Simulation summary

r2SCAN meta-GGA gives orthorhombic NiTh2N3 (space group #71) a cell volume per atom of 14.2 Å³/atom.